Computed values

crystal  space group  method  result
Ba₂MgCu  R3m  MACE-MPA-0 (machine-learned potential)  G_H 5.62 GPa; Young's modulus (Voigt–Reuss–Hill average) 14.17 GPa; single-crystal elastic constant C11 18.54 GPa; single-crystal elastic constant C12 7.32 GPa; single-crystal elastic constant C13 5.14 GPa; single-crystal elastic constant C33 17.04 GPa
Na₂Ba₂BiSb  P4̄m2  GGA-PBEsol  G_H 9.38 GPa; Young's modulus (Voigt–Reuss–Hill average) 24.73 GPa; single-crystal elastic constant C11 34.57 GPa; single-crystal elastic constant C12 19.13 GPa; single-crystal elastic constant C13 14.26 GPa
Zn₂CdHgS₄  P4̄2m  PET-OMat-S (machine-learned potential)  G_H 24.18 GPa; Young's modulus (Voigt–Reuss–Hill average) 63.84 GPa; ω_max(Γ) of the simulation cell 288.8 cm^-1; mixing enthalpy with respect to P4̄3m Cd₃HgS₄ and P4̄3m Zn₃HgS₄ 5.804 meV atom⁻¹; Poisson's ratio ν_H in the Hill approximation 0.320; isotropic aggregate V_P 4.225 km s⁻¹
Hg₄SSe₃  P4̄m2  PET-OMAD-S (machine-learned potential)  G_H 13.63 GPa; Young's modulus (Voigt–Reuss–Hill average) 37.59 GPa; single-crystal elastic constant C11 76.96 GPa; single-crystal elastic constant C12 31.85 GPa; single-crystal elastic constant C13 46.99 GPa; single-crystal elastic constant C33 60.45 GPa
RbKS  F4̄3m  GGA-PBEsol  G_H 8.46 GPa; Young's modulus (Voigt–Reuss–Hill average) 22.11 GPa; single-crystal elastic constant C11 33.60 GPa; single-crystal elastic constant C12 11.72 GPa; single-crystal elastic constant C44 7.12 GPa
Y₃BiS₄Se₂  Pm  PET-OMAD-S+D3(BJ) (machine-learned potential)  G_H 23.63 GPa; Young's modulus (Voigt–Reuss–Hill average) 60.24 GPa; ω_max(Γ) of the simulation cell 298.1 cm^-1; mixing enthalpy with respect to R3̄m Bi₂S₂Se and R3̄m Y₂S₂Se 14.39 meV atom⁻¹; Poisson's ratio ν_H in the Hill approximation 0.275
Cd₃Hg₃Se₂Te₃S  Cm  GGA-PBEsol  G_H 13.71 GPa; Young's modulus (Voigt–Reuss–Hill average) 37.44 GPa; ω_max(Γ) of the simulation cell 235.7 cm^-1; mixing enthalpy with respect to Cm Cd₃Hg₃Se₂Te₄ and Cm Cd₃Hg₃Se₂S₄ 10.74 meV atom⁻¹; Poisson's ratio ν_H in the Hill approximation 0.365; isotropic aggregate V_P 3.078 km s⁻¹
Mg₂RhAl₃  R3̄m  PET-MAD-S 1.6 (machine-learned potential)  G_H 62.92 GPa; Young's modulus (Voigt–Reuss–Hill average) 152.1 GPa; single-crystal elastic constant C11 160.0 GPa; single-crystal elastic constant C12 46.51 GPa; single-crystal elastic constant C13 40.88 GPa; single-crystal elastic constant C33 211.9 GPa
Zn₅STe₄  I4̄m2  Stillinger-Weber (force field)  G_H 24.84 GPa; Young's modulus (Voigt–Reuss–Hill average) 66.09 GPa; single-crystal elastic constant C11 105.9 GPa; single-crystal elastic constant C12 43.74 GPa; single-crystal elastic constant C13 50.49 GPa; single-crystal elastic constant C33 84.39 GPa
Mg₂CrSO₈  Amm2  DFT-LDA  G_H 50.39 GPa; Young's modulus (Voigt–Reuss–Hill average) 123.5 GPa; ω_max(Γ) of the simulation cell 1206 cm^-1; Poisson's ratio ν_H in the Hill approximation 0.226; isotropic aggregate V_P 6.612 km s⁻¹; isotropic aggregate V_S 3.935 km s⁻¹
LuInO₂F₂  Pc  SevenNet-0 (machine-learned potential)  G_H 46.01 GPa; Young's modulus (Voigt–Reuss–Hill average) 122.4 GPa; ω_max(Γ) of the simulation cell 594.9 cm^-1; Poisson's ratio ν_H in the Hill approximation 0.330; isotropic aggregate V_P 4.935 km s⁻¹; isotropic aggregate V_S 2.486 km s⁻¹
RbKCaH₄  I4mm  SevenNet-l3i5 (machine-learned potential)  G_H 13.34 GPa; Young's modulus (Voigt–Reuss–Hill average) 32.38 GPa; single-crystal elastic constant C11 39.90 GPa; single-crystal elastic constant C12 10.07 GPa; single-crystal elastic constant C13 9.53 GPa; single-crystal elastic constant C33 32.18 GPa